{"formula": "t-ZrO2 (space group P42/nmc) with 3.12% Mg on cation sites, 1.56% compensating V_O and 1.56% uncompensated V_O, each per O site", "case": "zero stress, one Zr31MgO62 special quasirandom structure (SQS)", "xc": "r2SCAN+rVV10", "mean Born effective charge of Mg [e]": 2.34, "mean Born effective charge of Zr [e]": 5.36, "mean Born effective charge of O [e]": -2.72}